Calculated properties

NiCu6Al8 (Pm-3m)
functional: DFT-r2SCAN
formation enthalpy: -0.3 eV atom⁻¹

NaV2O4 (Pnma)
functional: DFT-r2SCAN
formation enthalpy: -2.6 eV atom⁻¹